Formula; Symmetry; System; Method; NQCC of ¹¹⁵In [MHz]; Integrated spin magnetization in the atom's Voronoi volume [electrons]
bixbyite diindium trioxide; Ia-3; Os_In defect, charge +3, spin 1, on the In site with 6 O at a mean 2.19 Å, about C2 symmetry, nucleus: In with 6 O at 2.10 to 2.34 Å, 3.41 Å from the atom with the most spin, mean of 2 alike; DD-PBE0 on HSE06 geometries; 187; 0.009